Calculated properties

Calculations on an O vacancy (charge +1; the missing O was bonded to 1 In and 3 Zn; nearest metals Zn at 1.9 Å, Zn at 2.1 Å, In at 2.1 Å, Zn at 2.5 Å and Ga at 3.3 Å) in amorphous InGaZnO4 (a-InGaZnO4) with HSE06 on r²SCAN geometries (remark: not checked against measurements; a learned potential made the glass; it may ionize in a larger cell; this form is never the stable one in HSE06) yield a root-mean-square width of the entire electron spin resonance spectrum arising from indium, gallium and hydrogen hyperfine interactions of 259.2 mT, an rms EPR linewidth ΔB_rms (whole pattern, In, Ga and H hyperfine structure, top-contributing nucleus left out) of 23.0 mT and a participation ratio (PR) of the spin density as a fraction of a roughly 170-atom cell of 0.059.